At the HSE06 + one-dimensional multiphonon theory level, the N–Sn complex (N_Si–Sn_Si) in Si (total spin moment of 1 μB in the 0 charge state and 0 μB in the -1 charge state) (remark: from an extrapolated curve; other routes probably dominate; such values missed their lab check badly, and real capture can be far faster) shows a direct MPE hole capture cross section at 300 K (initial charge -1) of 3.8e-19 cm², a direct MPE hole capture cross section at 150 K (initial charge -1) of 1.6e-21 cm², a direct MPE hole capture cross section at 450 K (initial charge -1) of 7e-18 cm², a Cp (300 K, direct multiphonon capture, defect charge q = -1 before capture) of 5.9e-12 cm³/s and an activation energy of the hole capture cross section near 300 K for charge state -1 of 0.20 eV.
According to DFT-r2SCAN, a Si dangling bond (backed by two C and one N) with an added S near the nitrided SiO2/4H-SiC(11-20) interface (interface 2, depth 0.7 Å on the 4H-SiC side) (remark: one site in one model; shallow levels aren't counted; a lower structure may be missing) has a favored charge state with the Fermi energy at the 4H-SiC VBM of 0.00 e and a lowest-formation-energy charge state at the 4H-SiC conduction band minimum of -1 e.
According to r2SCAN+rVV10, an M-phase (P21/c) ZrO2 (010) film with 6 layers of metal ions and vacuum on both sides (1 × 3 O removed and 1 × 2 N added per 27 Å² of each surface) (remark: not checked against measurements) has an effective coordination number (ECoN) of cation layer 2, counted from the surface (average of the two surfaces) of 6.9.
At the DFT-r2SCAN level, H interstitial near the o-HfO2(100)/a-SiO2 interface (amorphous SiO2 layer, 1.8 Å away from interface 1, bonded to 1 oxygen when the charge is +1 and to 1 silicon when it is -1) (remark: one site in one model; shallow levels aren't counted) shows a stable charge q for EF at the VBM of orthorhombic HfO2 of 1 e and a stable charge state with the Fermi level at the CBM of orthorhombic HfO2 of -1 e.
At the PBE0-D3(BJ) on r2SCAN+rVV10 geometries level, the reaction Al-O + NH3 → Al-NH2 + H-O of one molecule with one Al-O bond in a-Al3O3N (for one typical Al–O bond of length 1.98 Å, Al bound to 3 O and 2 N, departing O bound to 3 Al, Al–O–Al angles of 88° and 123° to this bond) (remark: not checked against measurements; a learned potential made the glass; other bonds change too; the search is unsure in glasses with a metal) shows an insertion energy of the intact molecule from the gas phase to a site beside the bond in the empty glass of 2.67 eV.
At the DFT-r2SCAN level, a Ga atom (bonded to 4 O; 3.97 Å from the defect) at interstitial H (charge -1; as H on metal; nearest metals Zn at 1.6 Å, Zn at 1.8 Å, Ga at 2.8 Å, Zn at 2.9 Å and Zn at 2.9 Å) in amorphous oxide of Ga and Zn in the atomic ratio 1:1 (remark: such values missed their lab check; a learned potential made the glass; usually not the lowest form at this charge; the sign means little, as η is near 1) shows a ⁷¹Ga quadrupolar coupling constant C_Q of -21.5 MHz and an EFG tensor asymmetry of 0.90.
According to DFT-r2SCAN, the 11 non-hydroxyl O atoms (those within 4 Å of the defect) at interstitial H (charge -1; as a hydroxyl; nearest metals Ga at 2.4 Å, Zn at 2.4 Å, Zn at 2.8 Å, Zn at 3.0 Å and Zn at 3.1 Å) in amorphous oxide of Ga and Zn in the atomic ratio 1:5 (remark: not checked against measurements; a learned potential made the glass; metals trap two of the electrons, and in HSE06 such forms are almost never as stable as charge +1; includes a lasting rearrangement of the glass; without the cell's charged background, about 0.2 eV higher per unit of positive charge) has a mean initial-state ΔEB(O 1s) relative to the same atoms with no defect of -0.14 eV.
At the r2SCAN on r2SCAN+rVV10 geometries level, a Ga atom (in C2H6Ga; bonded to 2 C, and to C of the surface) of reacted GaMe3 (split into C2H6Ga (on C) and CH3 (on Si)) on bare (11-20) face of 4H-SiC (surface coverage 0.93 nm⁻²) (remark: other products may be lower) shows a ground-state Bader charge of Ga of 1.21 e, an atoms-in-molecules (AIM) charge on Ga with the core vacancy present and its charge counted of 1.37 e and a ΔN_Bader of the adsorbate (core-hole state minus ground state, overestimates charge transfer) of 0.47.
At the r2SCAN+rVV10 level, wurtzite ZnO with Li on 8.33% of the cation sites and Y on 8.33% of the cation sites (stress-free, one quasi-random Zn40Li4Y4O48 cell, lowest unconstrained path found for polarization reversal in 48 formula units) (remark: not checked against measurements) shows an energy barrier for polarization reversal of 43.0 meV per formula unit.
At the RPA@PBEsol//r2SCAN+rVV10 level, the reaction O(surface) + 2 HF(g) → 2 F(surface) + H2O(g) on (010)-oriented α-phase MoO3 (initially adsorbate-free) with 2 F substituted per O removed, at 3.1 O removed per nm² (A = 1.29 nm² per surface cell) (remark: not checked against measurements; the slab may be too thin) shows a mean differential reaction energy over the range from zero to this coverage of -0.02 eV.
According to r2SCAN molecular dynamics, the recoil ejection of HfF4 from the surface of reconstructed m-HfO2(001) (initially bare) with 5.7 per nm² of O→2 F substitutions (11.91 eV outward normal kick, whole HfF4 moiety with shared ligands, anchored by 3 Hf-O and 3 F-Hf bonds, Hf 1.69 Å below the highest atom, 1.06 nm² cell, 0 K, 1 trajectory) (remark: may be off, as the trajectory didn't conserve energy well) has a Δz of HfF4 at 209.25 fs of 3.51 angstrom.
According to ωB97M-V/SMD//B3LYP-D4, the aqueous cleavage of the Si-O bond of SiH(CH3)2-OSiH3 (a cluster model of a silylated oxide or low-k film) by H3PO4 (explicit solvation by 3 extra waters, 1 molar etchant, direct channel, not via an adduct) (remark: this method missed its lab check) has an E_elec(RC) rel. to isolated reactants of -36.2 kJ/mol, an electronic energy of the transition state relative to the separated reactants (Si-O forms, Si-O breaks and 2 H transfers) of 36.6 kJ/mol and an electronic energy ΔE of the product complex referenced to the free reactants of -39.8 kJ/mol.
At the transition-state theory on RPBE//r2SCAN+rVV10 level, the etch step (*O)3SiF + Cl2(g) → (*O)2SiClF + *OCl (Cl2 breaking the Si-O back bond) on amorphous SiO2 surface with an F coverage of 4.1 nm⁻² (initial bond lengths at one Si site: Si–F 1.56 Å, Si–O 1.61, 1.62, 1.63 Å, cell area 1.45 nm²) (remark: r2SCAN+rVV10 missed its lab check on barriers; a lower path may exist; a spin crossing wasn't calculated; one patch of a glass that a learned potential made; one site of one small amorphous model; the surface is metastable, as it has a lower form) shows a log10 of the pseudo-first-order rate constant in s⁻¹ per free site, from the gas at 1 Torr and 25 °C of -56.9, a log10 of the pseudo-first-order rate constant in s⁻¹ per free site, from the gas at 1 Torr and 250 °C of -31.5 and a log10 of the pseudo-first-order rate constant in s⁻¹ per free site, from the gas at 1 Torr and 600 °C of -17.8.
According to DFT-HSE06, the Zn–vacancy complex (Zn_Ga–V_O) in InGaZnO4 (P2/m) (Ga and Zn ordered in rows, charge 0, spin 1/2, on the O site with 2 Ga and 2 Zn at a mean 1.99 Å, about Cs symmetry, nucleus: Ga with 5 O at 1.86 to 2.17 Å, 3.35 Å from the atom with the most spin, mean of 2 alike) (remark: this charge is never the stable one; the isotropic part lacks core polarization) has a smallest-magnitude principal value of the ⁶⁹Ga hyperfine tensor of 29.1 MHz, an intermediate-magnitude principal value of the ⁶⁹Ga hyperfine tensor of 29.2 MHz and a principal value of A(⁶⁹Ga) with the greatest magnitude of 31.6 MHz.
According to r2SCAN with HSE06 band edges, a W dopant on a Hf site in ordered Hf0.5Zr0.5O2 (Cmmm) (dopant-favourable growth limit, (Δμ_W, Δμ_Hf) = (0, -5.11) eV with respect to the elements) (remark: the host itself is unstable; the chemical potentials are unsure; not checked against measurements) has a formation energy at the VBM for charge state -4 of 20.39 eV.
According to DFT-r2SCAN, an In atom (with a share of the trapped electrons; neighbours O at 2.07, 2.15, 2.26, 2.33 and 2.37 Å; nearest metal In at 2.89 Å; 4.11 Å from the defect) at interstitial H (charge -1; as a hydroxyl; nearest metals In at 2.5 Å, In at 2.5 Å, In at 2.6 Å, In at 2.9 Å and In at 2.9 Å) in amorphous oxide of In and Zn in the atomic ratio 5:1 (remark: such values missed their lab check, which had only other elements; a learned potential made the glass; the structure isn't a minimum in HSE06; it may ionize in a larger cell; metals trap two of the electrons, and in HSE06 such forms are almost never as stable as charge +1; includes a lasting rearrangement of the glass) has a ¹¹⁵In NMR quadrupolar coupling parameter C_Q of 215 MHz and an EFG tensor asymmetry of 0.88.
At the RPBE on rescaled PBEsol geometries level, the crystal surface cut parallel to the (3 3 -1) plane of Rh (Fm-3m) (unreconstructed (110) vicinal) (remark: not checked against measurements) shows a vacuum work function of 4.6 eV.
At the DFT-HSE06 level, the N–Zn complex (N_O–Zn_Ga) in β-Ga2O3 (C2/m) (most stable configuration of each charge state) (remark: the pair may not be bound; not checked against measurements) shows a formation energy change ΔE_form at the VBM for defect charge -2 and a -1.5% hydrostatic change in cell volume of 155 meV, a formation energy change ΔE_form at the VBM for defect charge -2 and a +1.5% hydrostatic change in cell volume of -156 meV, a strain-induced shift in formation energy under -2% in-plane biaxial strain on (001), q = -2, EF = E_VBM of 320 meV, a strain-induced shift in formation energy under +2% in-plane biaxial strain on (001), q = -2, EF = E_VBM of -534 meV, a ΔEf (q = -2, EF = E_VBM) at -1% strain under uniaxial stress along [100] of 46 meV and a ΔEf (q = -2, EF = E_VBM) at +1% strain under uniaxial stress along [100] of -51 meV.
At the transition-state theory with Eckart tunneling on PW6B95-D3(BJ)//ωB97X-D3(BJ) level, the gas-phase proton-transfer ligand exchange between NiCl2 and HN(CH3)2 forming Ni(N(CH3)2)Cl + HCl (remark: the same calculation in ωB97M-V missed its lab check on rates; the pair may be trapped as a complex) shows a log10(k∞/cm³ molecule⁻¹ s⁻¹) at 100 °C of -20.2, a log10(k∞/cm³ molecule⁻¹ s⁻¹) at 200 °C of -18.7, a log10(k∞/cm³ molecule⁻¹ s⁻¹) at 300 °C of -17.6 and a log10(k∞/cm³ molecule⁻¹ s⁻¹) at 400 °C of -16.9.
At the RPBE on r2SCAN geometries level, vacancy-mediated Cd diffusion in ZrSi2 (Cmcm) (substitutional on the Si site, bound to V_Si, lattice parameters c < a < b) (remark: not checked against measurements; activation energies built on it missed their lab check) shows an in-plane migration barrier, (010) plane of 1.07 eV, an upper bound on the 3D migration barrier of 2.26 eV and a highest saddle-point energy for solute jumps, relative to the most stable solute–vacancy pair of 0.57 eV.
At the PBE0-D3(BJ) on r2SCAN+rVV10 geometries level, the reaction Ge-Se + HBr → Ge-Br + H-Se of one molecule with one Ge-Se bond in amorphous GeSe2 (at one 2.65 Å bond picked as typical, with the attacked Ge bonded to 3 Se, and the leaving Se to 3 Ge at angles of 97° and 105° to the bond) (remark: the same calculation in r2SCAN+rVV10 missed its lab check on reaction energies; a learned potential made the glass; the attacked bond doesn't fully break) shows an energy change on reaction, starting from the free gas and the gas-free glass (negative when favoured) of 0.66 eV.
According to rev-vdW-DF2, the SiCl4* → SiCl3* + Cl* step on Co/Si-terminated CoSi(100) carrying 1.3 preadsorbed N,N'-diisopropylacetamidinate (iPr-amd) ligands per nm² (1.56 nm² cell, iPr-amd: N,N'-diisopropylacetamidinate) (remark: this method missed its lab check on clean surfaces' barriers; any barrier to entering the layer is left out; DFT didn't follow the whole path) has an ETS relative to the gas-phase reactant of 0.01 eV.
At the r2SCAN on r2SCAN+rVV10 geometries level, a C atom (bonded to N and 4 Ti of the surface) of reacted CF (split into C (on N and Ti) and F (on Ti)) on pristine TiN(100) (surface coverage 0.86 nm⁻²) (remark: other products may be lower) shows a ground-state Bader charge of C of -0.21 e, an atoms-in-molecules (AIM) charge on C with the core vacancy present and its charge counted of -0.81 e and a ΔN_Bader of the adsorbate (core-hole state minus ground state, overestimates charge transfer) of 1.60.
At the transition-state theory on HSE06-D3(BJ)//r2SCAN+rVV10 level, the etch step (*Ge)GeF3 + HF(g) → *GeH + GeF4(g) (HF breaking the last Ge-Ge back bond) on Ge(111) surface with each topmost Ge atom bonded to one H atom (1.25 nm² slab model) (remark: r2SCAN+rVV10 missed its lab check on barriers) shows a common logarithm of the rate in s⁻¹ per empty site for crossing the barrier from the gas at 1 Torr and 25 °C of -28.0, a common logarithm of the rate in s⁻¹ per empty site for crossing the barrier from the gas at 1 Torr and 250 °C of -14.9, a common logarithm of the rate in s⁻¹ per empty site for crossing the barrier from the gas at 1 Torr and 600 °C of -7.8, a log10(k/s⁻¹) for barrier crossing from the adsorbed state at 25 °C of -23.3, a log10(k/s⁻¹) for barrier crossing from the adsorbed state at 250 °C of -8.2 and a log10(k/s⁻¹) for barrier crossing from the adsorbed state at 600 °C of -0.1.
According to DFT-HSE06, the Ca–Mg complex (Ca_Al–Mg_Al) in corundum (Al2O3) (charge -1, spin 1/2, about C1 symmetry, nucleus: Mg with 6 O at 1.91 to 2.21 Å, part of the defect, 1.99 Å from the atom with the most spin) (remark: the isotropic part lacks core polarization) has a magnesium-25 hyperfine interaction along the principal axis of weakest coupling of 3.30 MHz, a ²⁵Mg A-tensor eigenvalue ranked second by absolute value of 3.55 MHz and a largest-magnitude principal value of the ²⁵Mg hyperfine tensor of 3.88 MHz.
According to HSE06 on r2SCAN geometries, an O atom (bonded to 2 In and 1 Ga at 1.87 to 2.16 Å) in amorphous In-Ga-Zn oxide (In:Ga:Zn = 5:1:3) (defect-free, quenched sample 6) (remark: such values missed their lab check; a learned potential made the glass) has a ¹⁷O C_Q of 5.73 MHz.
According to DFT-r2SCAN, Ga on In's site next to Zr on In's site in bixbyite In2O3 (Ia-3) (charge +1, on the In site with 6 O at 2.18 Å and the In site with 6 O at 2.13 to 2.23 Å, atom: Zr with 6 O at 2.07 to 2.20 Å, part of the defect) has a ground-state Bader charge of Zr of 2.65 e.
At the DFT-r2SCAN level, an O atom (bonded to 3 Ga; 3.80 Å from the defect) at an O vacancy holding one H (charge +1; as H on metal; the missing O was bonded to 3 Ga; nearest metals Ga at 2.0 Å, Ga at 2.1 Å, Ga at 2.2 Å, In at 3.5 Å and In at 3.7 Å) in amorphous oxide of In and Ga in the atomic ratio 1:5 (remark: such values missed their lab check; a learned potential made the glass) shows a ¹⁷O C_Q of 6.02 MHz and an EFG tensor asymmetry of 0.19.
At the LAK on r2SCAN geometries level, a Ga atom (bonded to 5 O; 3.07 Å from the defect) at interstitial H (charge +1; as a hydroxyl; nearest metals Ga at 2.4 Å, Ga at 2.4 Å, Ga at 2.8 Å, Ga at 3.0 Å and Ga at 3.1 Å) in amorphous oxide of Ga and Zn in the atomic ratio 5:1 (remark: such values missed their lab check; a learned potential made the glass) shows a ⁷¹Ga quadrupolar coupling constant C_Q of 8.7 MHz.
At the DFT-PBEsol level, wz-GaN:Sr,Zr with 4.17% Sr and 4.17% Zr as percentages of all cation sites (zero external stress, single Ga44Sr2Zr2N48 SQS cell, concerted ferroelectric switching via layered hexagonal geometry) (remark: the same calculation in r2SCAN+rVV10 missed its lab check; real films switch at far lower fields) shows a forward intrinsic coercive field (maximum-slope estimate from the switching path) of 35.1 MV/cm and an intrinsic Ec from the steepest slope of the path (backward) of 34.0 MV/cm.
At the RPBE//rev-vdW-DF2 level, the AlH2(acac) fragment on mixed-terminated (Al/Ru) RuAl(110) (acac: acetylacetonate) (remark: the same calculation in rev-vdW-DF2 missed its lab check on binding energies) shows a Gibbs adsorption energy within the harmonic approximation at 200 °C and 10 Pa of -1.50 eV, a Gibbs adsorption energy within the harmonic approximation at 300 °C and 10 Pa of -1.22 eV and a Gibbs adsorption energy within the harmonic approximation at 400 °C and 10 Pa of -0.95 eV.
According to r2SCAN+rVV10, the reaction OH(surface) + 1/2 Br2(g) → Br(surface) + 1/2 O2(g) + 1/2 H2(g) on β-Si3N4(0001) with 6.0 OH and 6.0 NH per nm², after replacing 0.7 OH per nm² by Br (1.50 nm² cell) (remark: not checked against measurements; the starting surface has a lower form) has a mean differential reaction energy over the range from zero to this coverage of 2.35 eV.